At the LDA level, AlAuCo (space group Pm, No. 6) (under 2.5 GPa pressure) shows a magnetization M of 0.24 Bohr magnetons per atom.
According to vdW-DF-cx, MnTe (space group R-3m, No. 166) has a magnetization M of 0.00 Bohr magnetons per atom.